Simulation summary

| formula | space group | system | method | remark | effective mass of electrons [m0] |
|---|---|---|---|---|---|
| CH7N7O4 | Pc | +1.2% biaxial strain in the (001) plane | LDA | doubtful | 6.40 |
| monoclinic NiO4W | - | +1.5% strain applied along the [010] axis | GGA-PBEsol | - | 0.86 |
| Al2SSe2 | I41md | -1.2% uniaxial strain along [110] | rSCAN | - | 0.41 |
| I3InMn | C2/m, #12 | - | r²SCAN+rVV10 | doubtful | 2.39 |
| Ca4BiTe2Br | P2 | - | r²SCAN | doubtful | 0.37 |
| K3In2Br5 | I4/mmm | - | r²SCAN | - | 0.36 |
| GeSb2Te4 | - | 2D form, -1% uniaxial strain along the shortest lattice vector | LDA | - | 0.10 |
| CdS4Sc2 | Fd-3m, #227 | - | r²SCAN | - | 0.30 |
| C15H15N3O2 | P-1, #2 | at p = 2 GPa | r²SCAN+D3(BJ) | - | 2.52 |
| F | C2/m, #12 | - | r²SCAN-L | - | 1.95 |
| As3Ga7P2Sb2 | Cm, #8 | - | r²SCAN | - | 0.06 |
| F2O2Pd | P-1, #2 | - | r²SCAN+D3(BJ) | - | 2.12 |
| C8H7BrS2 | P-1, #2 | - | r²SCAN+D3(BJ)-ATM | - | 2.85 |
| BaCuFSe | P4/nmm, #129 | using the SrCuSeF cell parameters | r²SCAN+D3(BJ) | - | 0.43 |
| half-Heusler TiPtGe | F-43m | +2.4% shear strain between [001] and [110] | HSE06 | doubtful: the result may have an error that comes from the set-up or the analysis | 1.75 |
| In4Ga2Se5S | P3m1 | at 8 GPa | HSE06+D3 | - | 0.32 |
| CuS4Sn2Y | P2/m, #10 | - | r²SCAN | - | 0.58 |
| C2H3P | Cmc21, #36 | - | rVV10 | - | 1.29 |
| Be2Cd3SSe4 | I-4m2, #119 | biaxial ε∥ = -3%, (001) plane | r²SCAN | - | 0.16 |
| HgSe7Zn6 | R3m, #160 | - | GGA-PBEsol | - | 0.06 |
| GeH2I2 | C2/m | - | MS0 | - | 0.36 |
| MgSeSnTe | P63mc, #186 | using the CdSnSeTe cell parameters | HLE17 | - | 0.48 |
| Ga2GeO6Si | P31m, #157 | at p = 3 GPa | mBEEF | - | 0.34 |
| C2N4Si | Pn-3m, #224 | biaxial ε∥ = +2%, (001) plane | WC | doubtful | 0.78 |